Crystal, Symmetry, Case, Method, Remark, Result
ZrNbN2, "P4/mmm, No. 123", -, LDA, -, volume 11.1 Å³ per atom
InSc2Al2N5, "Imm2, No. 44", -, LDA, doubtful: it includes the strain energy of another functional's geometry, formation energy -1.49 eV per atom
ZnY3N, "Pmmm, No. 47", -, PBEsol, -, computed band gap 0.00 eV
Ca4Si2Se7S, Pm, "+1.6% biaxial strain in the (100) plane, other dimensions held", r²SCAN, -, mean distance to the nearest neighbour 2.426 Å; shortest distance from Se to its first shell of neighbours 2.272 Å; longest distance from Se to its first shell of neighbours 2.294 Å